Calculated properties

Formula	Symmetry	Case	Method	Site-exchange energy for two neighboring atoms [eV]
Co2V4N	Fd-3m	cobalt–vanadium anti-site defect pair, charge: 0	r2SCAN meta-GGA	1.30
Ir3RuO8	Immm	iridium–ruthenium anti-site defect pair, charge: 0	r2SCAN meta-GGA	0.00
Ta2SrBaO7	Immm	barium–strontium anti-site defect pair, charge: 0	r2SCAN meta-GGA	0.53
NiCo2S4	Fd-3m	Co and Ni on each other's sites, charge: 0	r2SCAN meta-GGA	0.26